## monoclinic HfO$_2$, $\mathrm{F_{O}}$–$\mathrm{Sn_{Hf}}$ complex
r2SCAN results
metastable (+1/0) thermodynamic transition level above the valence band edge: 3.63 eV
metastable (0/-1) thermodynamic transition level above the valence band edge: 3.22 eV

## wurtzite ZnO (space group P63mc), Li on Zn's site next to N on O's site
HSE06 results
remark: the host may rearrange around Li_Zn–N_O(+2)
metastable (+3/+2) thermodynamic transition level above the valence band edge: 0.35 eV
metastable (+3/+2) thermodynamic transition level below the conduction band edge: 2.18 eV
metastable (+2/+1) thermodynamic transition level above the valence band edge: 1.25 eV
metastable (+2/+1) thermodynamic transition level below the conduction band edge: 1.28 eV

## α-quartz SiO$_2$, $\mathrm{Hf_{Si}}$–$\mathrm{S_{O}}$ complex
HSE06 results
metastable (0/-1) thermodynamic transition level above the valence band edge: 7.24 eV
metastable (0/-1) thermodynamic transition level below the conduction band edge: 0.54 eV

## m-ZrO$_2$, $\mathrm{N_{O}}$–$\mathrm{Ta_{Zr}}$ complex
HSE06 results
metastable (+5/+4) thermodynamic transition level above the valence band edge: 1.39 eV
metastable (+5/+4) thermodynamic transition level below the conduction band edge: 3.82 eV
metastable (+4/+3) thermodynamic transition level above the valence band edge: 1.07 eV
metastable (+4/+3) thermodynamic transition level below the conduction band edge: 4.14 eV
metastable (+3/+2) thermodynamic transition level above the valence band edge: 1.75 eV
metastable (+3/+2) thermodynamic transition level below the conduction band edge: 3.46 eV

## sapphire (Al$_2$O$_3$), $\mathrm{C_{O}}$–$\mathrm{Si_{Al}}$ complex
r2SCAN results
remark: the host may rearrange around C_O–Si_Al(+7); C_O–Si_Al(+7) may not be converged
metastable (+7/+6) thermodynamic transition level above the valence band edge: 0.37 eV

## InGaZnO4 (space group P2/m), Al on Zn's site next to a vacancy of Ga, an ordered alloy
HSE06 results
remark: the host may rearrange around Al_Zn–v_Ga(+1); Al_Zn–v_Ga can rearrange into a lower defect
metastable (+1/0) thermodynamic transition level above the valence band edge: 1.61 eV
metastable (+1/0) thermodynamic transition level below the conduction band edge: 1.37 eV

## hafnon (HfSiO$_4$), $\mathrm{N_{O}}$–$\mathrm{V_{O}}$ complex
HSE06 results
remark: the host may rearrange around N_O–v_O(+6); N_O–v_O(+6) may not be converged
metastable (+6/+5) thermodynamic transition level above the valence band edge: 1.21 eV
metastable (+6/+5) thermodynamic transition level below the conduction band edge: 6.03 eV

## HfZrO$_4$ (space group Pc, no. 7), $\mathrm{F_{O}}$–$\mathrm{Y_{Hf}}$ complex, modeled as an ordered alloy
HSE06 results
metastable (0/-1) thermodynamic transition level above the valence band edge: 5.38 eV
metastable (0/-1) thermodynamic transition level below the conduction band edge: 0.21 eV
metastable (-1/-2) thermodynamic transition level above the valence band edge: 5.32 eV
metastable (-1/-2) thermodynamic transition level below the conduction band edge: 0.26 eV

## β-Ga$_2$O$_3$, $\mathrm{S_{O}}$–$\mathrm{H_{i}}$ complex
HSE06 results
remark: S_O–H_i(+5) may not be converged; the host may rearrange around S_O–H_i(+5)
metastable (+5/+4) thermodynamic transition level above the valence band edge: 1.60 eV
metastable (+5/+4) thermodynamic transition level below the conduction band edge: 2.58 eV

## beta-Si$_3$N$_4$, $\mathrm{Mg_{Si}}$–$\mathrm{H_{i}}$ complex
r2SCAN results
metastable (-1/-2) thermodynamic transition level above the valence band edge: 4.91 eV
metastable (-2/-3) thermodynamic transition level above the valence band edge: 3.07 eV

## hexagonal La$_2$O$_3$, $\mathrm{C_{O}}$ center
HSE06 results
remark: the host may rearrange around C_O(+6); C_O(+6) may not be converged
metastable (+6/+5) thermodynamic transition level above the valence band edge: 3.35 eV
metastable (+6/+5) thermodynamic transition level below the conduction band edge: 1.96 eV

## bixbyite In$_2$O$_3$ (space group Ia-3, no. 206), $\mathrm{Ti_{In}}$–$\mathrm{V_{In}}$ complex
r2SCAN results
remark: the host may rearrange around Ti_In–v_In(+1)
metastable (+1/0) thermodynamic transition level above the valence band edge: 1.03 eV

## 4H-SiC (space group P6$_3$mc, no. 186), $\mathrm{Ga_{Si}}$–$\mathrm{O_{i}}$ complex
r2SCAN results
metastable (-2/-3) thermodynamic transition level above the valence band edge: 1.52 eV